Simulation summary

Task: estimate the ensemble Monte Carlo (on r2SCAN's valleys corrected by HSE06) result for ordered AgIn₀.₅Ga₀.₅Se₂ (I4̄).
Answer: mean velocity of electrons over their first 50 nm at 100 kV/cm 4.23 10⁷ cm/s and drift velocity of electrons at 100 kV/cm 0.55 10⁷ cm/s

Task: estimate the Monte Carlo on r2SCAN's valleys result for ordered AgAlTe₁.₅Se₀.₅ (C2) (bands: r2scan, direction: fastest, kelvin: 300, field: 100, length: 50).
Answer: mean velocity of electrons over their first 50 nm at 100 kV/cm 3.19 10⁷ cm/s and electron mobility along the field by Monte Carlo 1100 cm²/(V s)

Task: estimate the ensemble Monte Carlo (on r2SCAN's valleys corrected by HSE06) result for Cu₂AlBS₄ (I4̄).
Answer: mean velocity of electrons over their first 50 nm at 100 kV/cm 1.41 10⁷ cm/s and drift velocity of electrons at 100 kV/cm 1.27 10⁷ cm/s

Task: estimate the ensemble Monte Carlo (on r2SCAN's valleys corrected by HSE06) result for AgZn₂GaSe₄ (I4̄2m).
Answer: mean velocity of electrons over their first 50 nm at 100 kV/cm 3.68 10⁷ cm/s and drift velocity of electrons at 100 kV/cm 0.68 10⁷ cm/s

Task: estimate the ensemble Monte Carlo (on r2SCAN's valleys corrected by HSE06) result for AlSiSe₃ (P3̄1m).
Answer: mean velocity of electrons over their first 50 nm at 100 kV/cm 2.14 10⁷ cm/s and drift velocity of electrons at 100 kV/cm 0.86 10⁷ cm/s

Task: estimate the ensemble Monte Carlo (on r2SCAN's valleys corrected by HSE06, with an input set by hand) result for InSnS₃ (P3̄1m) (bands: hse06, direction: fastest, kelvin: 300, field: 100, length: 50, deformation: 1.85) (remark: with an input chosen by hand, with the atoms held under strain).
Answer: mean velocity of electrons over their first 50 nm at 100 kV/cm 2.25 10⁷ cm/s and electron mobility along the field by Monte Carlo 470 cm²/(V s)

Task: estimate the ensemble Monte Carlo (on r2SCAN's valleys corrected by HSE06, with an input set by hand) result for Mg₂Al₂Se₅ (P3̄m1) (bands: hse06, direction: fastest, kelvin: 300, field: 100, length: 50, height: 0.59) (remark: with an input chosen by hand).
Answer: mean velocity of electrons over their first 50 nm at 100 kV/cm 1.94 10⁷ cm/s and electron mobility along the field by Monte Carlo 410 cm²/(V s)

Task: estimate the ensemble Monte Carlo (on r2SCAN's valleys corrected by HSE06, with an input set by hand) result for MgCd₂Se₃ (Imm2) (bands: hse06, direction: fastest, kelvin: 300, field: 100, length: 50, height: 1.15) (remark: with an input chosen by hand).
Answer: mean velocity of electrons over their first 50 nm at 100 kV/cm 2.90 10⁷ cm/s and electron mobility along the field by Monte Carlo 570 cm²/(V s)